DFT results

Fe3Ge (space group Pm-3m), Be substituting for Fe, 1 in 24; HSE06 (remark: doubtful); net spin moment of the cell 65.04 μB
VCr5W2 (space group C2); RPA@r2SCAN; formation energy 0.0 eV/atom
Cs2CaCdI6 (10-10) surface (space group P-3m1), d_slab = 21.4 Å; PBEsol+D3(BJ); calculated smallest direct gap 2.426 eV
Al4Hf2ZrC6 (space group R3m), silicon dopant on a carbon site (site 2 of 6), substituted fraction x = 1/24; HSE06 (remark: doubtful: it includes the strain energy of another functional's geometry); substitution energy 3.5 eV
Cd4HgSeTe4 (space group Cm); r²SCAN; lattice constant a 7.921 Å; lattice constant b 22.94 Å; lattice constant c 4.594 Å
Ba2MgBiO6 (space group Fm-3m), neutral Ba vacancy, 30-atom cell, from the pure elements; r²SCAN; formation energy 10.6 eV
Co2PdNi (11-20) surface (space group P-6m2), d_slab = 5.1 Å; r²SCAN; density of states within about 0.2 eV of the Fermi level 0.841 states/eV per atom; spin polarisation near the Fermi level -56.63 %; largest spin moment on one atom 2.189 μB
Ta3W2Mo3 (space group Immm), (010) surface, 11.2 Å film; PBEsol; surface energy 3.2 J/m2
GaAl7As4Sb4 (space group R3m), tin dopant on an antimony site (site 2 of 4), substituted fraction x = 1/12; vdW-DF-cx (remark: doubtful: it includes the strain energy of another functional's geometry); substitution energy 0.7 eV
Cs2CuAgO2 (space group Fmmm); HSE06; elastic Debye temperature 149.2 K
LuYO4, (010) film, about 7 Å thick (on the ordered crystal's own axes), with La for the outermost Lu; HSE06; ionization potential 4.9 eV
Mg3Ir2Ag, (110)-oriented film, film thickness ~11 Å, plane indexed on the ordered lattice, Pd replacing the outermost Ag atoms; r²SCAN; calculated band gap 0.0 eV
Y4PSe2S (space group P2/m), arsenic dopant on a phosphorus site, substituted fraction x = 1/4; PET-MAD-S 1.6 (machine-learned potential); substitution energy 0.3 eV
osbornite (titanium nitride), lithium dopant on a titanium site, substituted fraction x = 1/16; r²SCAN; density of states within about 0.4 eV of the Fermi level 0.390 states/eV per atom
Pd2Au2Bi, (100)-oriented film, film thickness ~14 Å, plane indexed on the ordered lattice, Cu replacing the outermost Au atoms; PBEsol; work function 4.6 eV
KMgAuSe2 (space group P2/c), neutral vacant magnesium site, 30-atom host supercell, chemical potentials taken from the elemental phases; PET-OMat-S (machine-learned potential); formation energy 3.8 eV